First-principles data

Crystal & Space group & System & Functional & Remark & Result \\
\hline
Y4Ru4Ga & C2/m & - & PBEsol & - & wavenumber of the lowest-lying optical phonon at the Brillouin zone centre (negative if imaginary) 69.79 cm⁻¹ \\
AgSr5 & No. 123 & - & LDA & - & wavenumber of the lowest-lying optical phonon at the Brillouin zone centre (negative if imaginary) 41.08 cm⁻¹ \\
As4SO7 & No. 2 & - & MACE-MPA-0+D3(BJ) (machine-learned potential) & - & wavenumber of the lowest-lying optical phonon at the Brillouin zone centre (negative if imaginary) 41.94 cm⁻¹ \\
AuYO2 & No. 194 & under uniaxial strain of +3% in the [11-20] direction, other dimensions fixed & PBEsol & - & wavenumber of the lowest-lying optical phonon at the Brillouin zone centre (negative if imaginary) 28.16 cm⁻¹; orientationally averaged electronic relative permittivity εr,∞ 5.556; mean long-wavelength refractive index 2.357 \\
HgCdMgSe3 & No. 20 & - & PBEsol & - & wavenumber of the lowest-lying optical phonon at the Brillouin zone centre (negative if imaginary) 19.01 cm⁻¹ \\
ZnSnSe2 & No. 123 & - & PET-OMAD-S (machine-learned potential) & - & wavenumber of the lowest-lying optical phonon at the Brillouin zone centre (negative if imaginary) -53.26 cm⁻¹ \\
CoCdSe2 & No. 115 & - & rVV10 & not the ground state & wavenumber of the lowest-lying optical phonon at the Brillouin zone centre (negative if imaginary) 44.26 cm⁻¹ \\
americium dibromide (AmBr2) & No. 14 & - & r2SCAN & - & wavenumber of the lowest-lying optical phonon at the Brillouin zone centre (negative if imaginary) 38.84 cm⁻¹ \\
Zn4SSe2Te & No. 21 & - & PET-OMat-S (machine-learned potential) & - & wavenumber of the lowest-lying optical phonon at the Brillouin zone centre (negative if imaginary) 53.81 cm⁻¹ \\
Zr2MnIr2RhAl2 & P-4m2 & - & MACE-MPA-0 (machine-learned potential) & - & wavenumber of the lowest-lying optical phonon at the Brillouin zone centre (negative if imaginary) 92.18 cm⁻¹ \\
Sc3O4At & No. 123 & - & PET-MAD-S 1.6 (machine-learned potential) & - & wavenumber of the lowest-lying optical phonon at the Brillouin zone centre (negative if imaginary) 35.55 cm⁻¹ \\
Pb2MgSi2O7 & P-421m & - & SevenNet-0 (machine-learned potential) & - & wavenumber of the lowest-lying optical phonon at the Brillouin zone centre (negative if imaginary) 31.80 cm⁻¹ \\
Ir3FeMn4 & No. 139 & - & SevenNet-0 (machine-learned potential) & - & wavenumber of the lowest-lying optical phonon at the Brillouin zone centre (negative if imaginary) -31.06 cm⁻¹ \\
TiHfAsP & No. 186 & - & PBEsol & - & wavenumber of the lowest-lying optical phonon at the Brillouin zone centre (negative if imaginary) 88.98 cm⁻¹ \\
Al4CuRh3 & No. 123 & - & PBEsol & - & wavenumber of the lowest-lying optical phonon at the Brillouin zone centre (negative if imaginary) 94.01 cm⁻¹ \\
Ca3SrS4 & No. 65 & - & PET-OMat-S (machine-learned potential) & - & wavenumber of the lowest-lying optical phonon at the Brillouin zone centre (negative if imaginary) 105.5 cm⁻¹ \\
MnRb3Cl5 & No. 140 & - & PBEsol & - & wavenumber of the lowest-lying optical phonon at the Brillouin zone centre (negative if imaginary) 30.23 cm⁻¹ \\
Al2VHfN2 & No. 38 & - & MACE-MPA-0 (machine-learned potential) & - & wavenumber of the lowest-lying optical phonon at the Brillouin zone centre (negative if imaginary) -88.42 cm⁻¹ \\
Al7PBi2Sb4 & R3m & - & PET-OMAD-S (machine-learned potential) & - & wavenumber of the lowest-lying optical phonon at the Brillouin zone centre (negative if imaginary) 25.35 cm⁻¹ \\
SrMg2Zn2 & I4/mmm & - & PBEsol & - & wavenumber of the lowest-lying optical phonon at the Brillouin zone centre (negative if imaginary) 97.91 cm⁻¹ \\
Al2Ir3Mn & No. 123 & - & r2SCAN & not the ground state & wavenumber of the lowest-lying optical phonon at the Brillouin zone centre (negative if imaginary) 97.18 cm⁻¹ \\
Ga5FeOs4 & No. 123 & - & PET-OMat-S (machine-learned potential) & - & wavenumber of the lowest-lying optical phonon at the Brillouin zone centre (negative if imaginary) 46.75 cm⁻¹ \\
Ir3RuSe8 & R-3 & - & SevenNet-0 (machine-learned potential) & - & wavenumber of the lowest-lying optical phonon at the Brillouin zone centre (negative if imaginary) 42.10 cm⁻¹ \\
C29H23OP & Cc & - & rVV10 & - & wavenumber of the lowest-lying optical phonon at the Brillouin zone centre (negative if imaginary) 28.45 cm⁻¹ \\